{"formula": "AlGa₆N₇", "sg": "R3m, No. 160", "case": "Si substituting for N (Si_N) (site 1 of 7), 14.3% Si doping", "xc": "DFT-r2SCAN", "lattice parameter a [Å]": 3.202, "c lattice constant [Å]": 57.93, "avg. dopant–NN distance (4 neighbors) [Å]": 2.361, "relative variation of the volume per atom [%]": 8.992}
{"formula": "GaCo₃Mn₂", "sg": "P-3m1, No. 164", "xc": "DFT-PBEsol", "lattice parameter a [Å]": 3.976, "c lattice constant [Å]": 9.762}
{"formula": "Co₄Fe", "sg": "I4/m, No. 87", "xc": "DFT-r2SCAN", "lattice parameter a [Å]": 6.300, "c lattice constant [Å]": 2.807, "mass density [g/cc]": 8.694, "mean nearest-neighbour distance [Å]": 2.427, "shortest interatomic distance [Å]": 2.425}
{"formula": "Sn₂NbS₆", "sg": "C2/m, No. 12", "case": "Pb substituting for Sn (Pb_Sn), substitution level 1/12", "xc": "r2SCAN+D3(BJ)", "lattice parameter a [Å]": 13.31, "b-axis length [Å]": 3.575, "c lattice constant [Å]": 8.742, "avg. dopant–NN distance (6 neighbors) [Å]": 2.770, "relative variation of the volume per atom [%]": 1.183}
{"formula": "Ga₂Rh₂Sr", "sg": "I4/mmm, No. 139", "xc": "DFT-r2SCAN", "lattice parameter a [Å]": 4.365, "c lattice constant [Å]": 10.10}
{"formula": "Al₈V₄Sc", "sg": "I4/mmm, No. 139", "case": "Ga substituting for Al (Ga_Al) (10-fold site), substitution level 1/16", "xc": "DFT-r2SCAN", "lattice parameter a [Å]": 8.956, "c lattice constant [Å]": 5.203, "avg. dopant–NN distance (10 neighbors) [Å]": 2.747, "relative variation of the volume per atom [%]": -0.175}
{"formula": "Co₂Rh₇", "sg": "P-31m, No. 162", "xc": "DFT-r2SCAN", "remark": "not the ground state", "lattice parameter a [Å]": 4.608, "c lattice constant [Å]": 6.518}
{"formula": "BaAu2In", "sg": "R-3m", "xc": "DFT-r2SCAN", "lattice parameter a [Å]": 4.791, "c lattice constant [Å]": 16.78}
{"formula": "Zn₇CaO₈", "sg": "P3m1, No. 156", "case": "S substituting for O (S_O) (site 1 of 4), 12.5% S doping", "xc": "DFT-HSE06", "lattice parameter a [Å]": 6.812, "c lattice constant [Å]": 5.378, "avg. dopant–NN distance (4 neighbors) [Å]": 2.369, "relative variation of the volume per atom [%]": 7.004}
{"formula": "Cd2Sn2PSb3", "sg": "C2", "case": "Bi substituting for Cd, 8.33% Bi", "xc": "DFT-r2SCAN", "lattice parameter a [Å]": 14.06, "b-axis length [Å]": 6.492, "c lattice constant [Å]": 6.417, "avg. dopant–NN distance (4 neighbors) [Å]": 2.981, "relative variation of the volume per atom [%]": 1.600}
{"formula": "cubic Al₃Zr", "case": "Nb substituting for Zr (Nb_Zr), substitution level 1/8", "xc": "DFT-r2SCAN", "lattice parameter a [Å]": 4.069, "avg. dopant–NN distance (12 neighbors) [Å]": 2.853, "relative variation of the volume per atom [%]": -1.051}
{"formula": "NiCoZr₂Ge₂", "sg": "Pmc2₁, No. 26", "xc": "DFT-r2SCAN", "lattice parameter a [Å]": 3.880, "b-axis length [Å]": 7.275, "c lattice constant [Å]": 6.564, "mass density [g/cc]": 7.982, "mean nearest-neighbour distance [Å]": 2.514, "average distance between Zr and its 16 nearest neighbours [Å]": 3.047}
{"formula": "Ag₂GeSeTe₂", "sg": "Cm, No. 8", "case": "Br substituting for Te (Br_Te), substitution level 1/12", "xc": "DFT-r2SCAN", "lattice parameter a [Å]": 7.495, "b-axis length [Å]": 13.02, "c lattice constant [Å]": 7.185, "avg. dopant–NN distance (4 neighbors) [Å]": 2.846, "relative variation of the volume per atom [%]": -0.718}
{"formula": "Mn₂B", "sg": "I4/mcm, No. 140", "xc": "DFT-r2SCAN", "lattice parameter a [Å]": 5.021, "c lattice constant [Å]": 4.070, "experiment": "a = 5.148, c = 4.208 Å (CuAl2 type, X-ray diffraction)"}
{"formula": "Al₅W", "sg": "P6₃22, No. 182", "xc": "DFT-r2SCAN", "lattice parameter a [Å]": 4.870, "c lattice constant [Å]": 8.828}
{"formula": "ZrY₂O₅", "sg": "C2/c, No. 15", "case": "Cl substituting for O (Cl_O) (site 3 of 3), substitution level 1/20", "xc": "DFT-HSE06", "lattice parameter a [Å]": 11.62, "b-axis length [Å]": 5.702, "c lattice constant [Å]": 7.826, "avg. dopant–NN distance (4 neighbors) [Å]": 2.674, "relative variation of the volume per atom [%]": 4.026}
{"formula": "Al₂Ga₆N₅P₃", "sg": "Pm, No. 6", "xc": "DFT-r2SCAN", "lattice parameter a [Å]": 5.912, "b-axis length [Å]": 3.413, "c lattice constant [Å]": 11.19}
{"formula": "TaInO₄", "sg": "C2/m, No. 12", "xc": "DFT-HSE06", "lattice parameter a [Å]": 13.25, "b-axis length [Å]": 3.880, "c lattice constant [Å]": 6.940, "mass density [g/cc]": 7.020, "mean nearest-neighbour distance [Å]": 1.942, "β (conventional cell) [deg]": 107.4}
{"formula": "BiSc₂LiO₆", "sg": "R3, No. 146", "xc": "DFT-HSE06", "lattice parameter a [Å]": 5.360, "c lattice constant [Å]": 14.56}
{"formula": "CaAl2B2O7", "sg": "R32", "case": "Zn substituting for Al, 1 in 8", "xc": "DFT-r2SCAN", "lattice parameter a [Å]": 4.815, "c lattice constant [Å]": 23.76, "avg. dopant–NN distance (4 neighbors) [Å]": 1.894, "relative variation of the volume per atom [%]": 1.275}
{"formula": "PdCs₂H₂", "sg": "I4/mmm, No. 139", "xc": "DFT-r2SCAN", "lattice parameter a [Å]": 4.496, "c lattice constant [Å]": 13.37}
{"formula": "In₇N₃P₃As", "sg": "Cm, No. 8", "xc": "DFT-r2SCAN", "lattice parameter a [Å]": 12.99, "b-axis length [Å]": 3.913, "c lattice constant [Å]": 11.70, "β (conventional cell) [deg]": 94.92}
{"formula": "NiW₉Si₆", "sg": "C2, No. 5", "xc": "DFT-r2SCAN", "lattice parameter a [Å]": 10.74, "b-axis length [Å]": 9.552, "c lattice constant [Å]": 4.902}
{"formula": "Ge₃Si₇C₂", "sg": "Cm, No. 8", "case": "N substituting for C (N_C) (next to 2 Ge and 2 Si), substitution level 1/6", "xc": "DFT-r2SCAN", "lattice parameter a [Å]": 12.03, "b-axis length [Å]": 3.667, "c lattice constant [Å]": 10.24, "avg. dopant–NN distance (4 neighbors) [Å]": 2.050, "relative variation of the volume per atom [%]": 0.130}